First-principles data

Compound & Symmetry & Case & Functional & Remark & Result \\
\hline
BaRh2P2 & I4/mmm & - & r2SCAN+D3(BJ)+SOC & - & density of states within about 0.2 eV of the Fermi level 0.633 states/eV per atom \\
HfNbSn & I4mm & - & PET-OMat-S (machine-learned potential) & without LO-TO splitting & highest zone-center phonon frequency 181 cm-1 \\
ordered Hf0.5Ti0.5Te3 & Pm & - & LDA & - & theoretical band gap 0.00 eV \\
In3Bi2 & P-3m1 & cell parameters taken from In3Sb2 & HSE03 & - & theoretical band gap 0.00 eV \\
AlIn3P4 & P-43m & - & r2SCAN & - & lattice constant a 5.794 Å; density 4.229 g/cm³; mean distance to the nearest neighbour 2.452 Å; shortest distance from In to its first shell of neighbours 2.549 Å; longest distance from In to its first shell of neighbours 2.549 Å \\
titanium monoaluminide (TiAl) & Pmma & - & PET-OMAD-S (machine-learned potential) & without LO-TO splitting & highest zone-center phonon frequency 429 cm-1 \\
TaPd & P4/nmm & - & PET-OMAD-S (machine-learned potential) & without LO-TO splitting & highest zone-center phonon frequency 194 cm-1 \\
Ag2CdVTe4 & I-42m & - & PBEsol & - & net magnetic moment 0.12 μB/atom \\